We ran r²SCAN+rVV10 on the etch step CH2F2(g) → CH2F (on 1 O and 1 Ti) + F (on 1 Ti) (CH2F2 breaking its C-F bond) on bare (110) surface of rutile TiO2 (surface area of 1.15 nm² per cell) (remark: sensitive to the slab's thickness) and found that its Bader atomic charge of the reacting titanium atom in the transition-state structure is 2.39 e, its Bader atomic charge of the reacting oxygen atom in the transition-state structure is -1.08 e, its Bader atomic charge of the reacting carbon atom in the transition-state structure is 0.92 e and its Bader atomic charge of the reacting fluorine atom in the transition-state structure is -0.65 e.
When the reaction PhCOOH → C7H5O2* + H* (by O-H scission, with the H going to the surface's N; PhCOOH = benzoic acid) on pristine (100) surface of TiN (A = 1.16 nm² per cell) is calculated with r²SCAN+rVV10 (remark: a structure isn't fully relaxed), the QTAIM charge of the reacting Ti atom at the transition state is 1.87 e, the QTAIM charge of the reacting N atom at the transition state is -1.78 e, the QTAIM charge of the reacting O atom at the transition state is -1.23 e and the QTAIM charge of the reacting H atom at the transition state is 0.55 e.